Calculations on scandium triiodide (ScI$_{3}$) [R$\bar{3}$, No. 148] with HISS yield a calculated energy band gap of 3.65 eV.
With HISS, we obtain for a (100) film of AgCu4Al2 (about 8 Å thick (on the ordered crystal's own axes), with Ir for the outermost Ag) a calculated energy band gap of 0.00 eV.